Simulation summary

SiGe [R3m, No. 160], neutral silicon monovacancy (VSi) (site 1 of 8), supercell of 48 atoms | r2SCAN | average nearest-neighbor outward relaxation at the defect site: -0.540 angstrom | largest displacement of a host atom: 1.999 angstrom
Au2BrI [Cmme], neutral I-on-Br antisite, 32-atom cell | r²SCAN+D3(BJ) | average nearest-neighbor outward relaxation at the defect site: 0.081 angstrom | largest displacement of a host atom: 0.097 angstrom
NbW₃Se₆Te₂ [P3m1, No. 156], neutral niobium-on-tellurium antisite (NbTe) (site 1 of 2), supercell of 36 atoms | r²SCAN+rVV10 | average nearest-neighbor outward relaxation at the defect site: -0.208 angstrom | largest displacement of a host atom: 0.214 angstrom
Sr₂ScRuO₆ [R-3, No. 148], neutral oxygen monovacancy (VO), supercell of 30 atoms | r2SCAN (remark: not the ground state) | average nearest-neighbor outward relaxation at the defect site: 0.079 angstrom | largest displacement of a host atom: 0.441 angstrom
ZrMoCN [P3, No. 143], neutral molybdenum monovacancy (VMo) (6-fold site), supercell of 36 atoms | r2SCAN | average nearest-neighbor outward relaxation at the defect site: -0.179 angstrom | largest displacement of a host atom: 0.645 angstrom
Ti₂Mo₄Si₅ [C2/c, No. 15], neutral titanium-on-silicon antisite (TiSi) (next to 4 Mo, 2 Si and 4 Ti), supercell of 44 atoms | r2SCAN | average nearest-neighbor outward relaxation at the defect site: 0.051 angstrom | largest displacement of a host atom: 0.071 angstrom
Sc₆AsP₂Sb₃ [C2/m, No. 12], neutral antimony monovacancy (VSb) (site 1 of 2), supercell of 36 atoms | r2SCAN | average nearest-neighbor outward relaxation at the defect site: 0.067 angstrom | largest displacement of a host atom: 0.081 angstrom
Cs2TeCl4Br2 [I4/mmm], neutral Br vacancy, 36-atom cell | HSE06 | average nearest-neighbor outward relaxation at the defect site: -0.265 angstrom | largest displacement of a host atom: 0.265 angstrom
OsSbTe [P2₁/c, No. 14], neutral osmium monovacancy (VOs), supercell of 36 atoms | r2SCAN | average nearest-neighbor outward relaxation at the defect site: 0.004 angstrom | largest displacement of a host atom: 0.157 angstrom
Ba2Ag3ZnAl4 [P-4m2], neutral Ag-on-Al antisite (site 1 of 3), 40-atom cell | PBEsol | average nearest-neighbor outward relaxation at the defect site: 0.118 angstrom | largest displacement of a host atom: 0.120 angstrom
ScZrIrAg [F-43m, No. 216], neutral silver monovacancy (VAg), supercell of 32 atoms | r2SCAN | average nearest-neighbor outward relaxation at the defect site: -0.098 angstrom | largest displacement of a host atom: 0.150 angstrom
Sr₂Ni₄SnSb₃ [P-4m2, No. 115], neutral nickel monovacancy (VNi) (site 2 of 3), supercell of 30 atoms | r2SCAN | average nearest-neighbor outward relaxation at the defect site: 0.052 angstrom | largest displacement of a host atom: 0.116 angstrom